We ran r2SCAN on In3Ga4Sn4 in Amm2 and found that its Im ε_inter at ħω = 0.5 eV is 295, its Im ε_inter at ħω = 0.75 eV is 161, its Im ε_inter at ħω = 1 eV is 99, its Im ε_inter at ħω = 1.25 eV is 64, its Im ε_inter at ħω = 1.5 eV is 44 and its Im ε_inter at ħω = 2 eV is 21.
When orthorhombic Mg2TiRh2 in No. 65 is calculated with r2SCAN, the Im ε_inter at ħω = 3 eV is 16 and the Im ε_inter at ħω = 5 eV is 7.2.
When Zr7Pt3 in P63mc is calculated with r2SCAN, the Im ε_inter at ħω = 0.5 eV is 98, the Im ε_inter at ħω = 0.75 eV is 71, the Im ε_inter at ħω = 1 eV is 47, the Im ε_inter at ħω = 1.25 eV is 36, the Im ε_inter at ħω = 1.5 eV is 28 and the Im ε_inter at ħω = 2 eV is 21.
When tetragonal La2Ag3 in No. 139 is calculated with r2SCAN, the Im ε_inter at ħω = 3 eV is 8.3 and the Im ε_inter at ħω = 5 eV is 5.5.
When Y3RhCu2 in P4/mmm is calculated with r2SCAN, the Im ε_inter at ħω = 0.5 eV is 82, the Im ε_inter at ħω = 0.75 eV is 36, the Im ε_inter at ħω = 1 eV is 25, the Im ε_inter at ħω = 1.25 eV is 15, the Im ε_inter at ħω = 1.5 eV is 10 and the Im ε_inter at ħω = 2 eV is 8.3.
We ran r2SCAN on monoclinic Hf2GaSi in No. 11 and found that its Im ε_inter at ħω = 3 eV is 14 and its Im ε_inter at ħω = 5 eV is 11.
We ran r2SCAN on tetragonal MgIn2Sn in No. 99 and found that its Im ε_inter at ħω = 0.5 eV is 124, its Im ε_inter at ħω = 0.75 eV is 110, its Im ε_inter at ħω = 1 eV is 78, its Im ε_inter at ħω = 1.25 eV is 52, its Im ε_inter at ħω = 1.5 eV is 41 and its Im ε_inter at ħω = 2 eV is 20.
We ran r2SCAN on tetragonal Sr2Pd3Sn4Ge in No. 115 and found that its Im ε_inter at ħω = 3 eV is 9.3 and its Im ε_inter at ħω = 5 eV is 6.1.
When CaAgGe2 in P21/m is calculated with r2SCAN, the Im ε_inter at ħω = 3 eV is 17 and the Im ε_inter at ħω = 5 eV is 7.4.
We ran r2SCAN on hexagonal DyAgSn in No. 186 and found that its Im ε_inter at ħω = 0.5 eV is 3.4, its Im ε_inter at ħω = 0.75 eV is 4.6, its Im ε_inter at ħω = 1 eV is 20, its Im ε_inter at ħω = 1.25 eV is 15, its Im ε_inter at ħω = 1.5 eV is 15 and its Im ε_inter at ħω = 2 eV is 33.
When Mg4Ag2ZnGa2 in P-1 is calculated with r2SCAN, the Im ε_inter at ħω = 3 eV is 9.5 and the Im ε_inter at ħω = 5 eV is 2.1.
When orthorhombic Ca3Ni2Si3 in No. 63 is calculated with r2SCAN, the Im ε_inter at ħω = 3 eV is 8.3 and the Im ε_inter at ħω = 5 eV is 6.0.
When orthorhombic CaAg2TeS4 in No. 74 is calculated with r2SCAN, the Im ε_inter at ħω = 0.5 eV is 5.3, the Im ε_inter at ħω = 0.75 eV is 6.6, the Im ε_inter at ħω = 1 eV is 9.1, the Im ε_inter at ħω = 1.25 eV is 15, the Im ε_inter at ħω = 1.5 eV is 16 and the Im ε_inter at ħω = 2 eV is 14.
When tetragonal Ba2IrZn3Sn4 in No. 115 is calculated with r2SCAN, the Im ε_inter at ħω = 3 eV is 11 and the Im ε_inter at ħω = 5 eV is 7.4.
When YZr2InN in P4/mmm is calculated with r2SCAN, the Im ε_inter at ħω = 3 eV is 14 and the Im ε_inter at ħω = 5 eV is 7.0.
When monoclinic Pd2SbTe2 in No. 12 is calculated with r2SCAN, the Im ε_inter at ħω = 3 eV is 9.4 and the Im ε_inter at ħω = 5 eV is 5.1.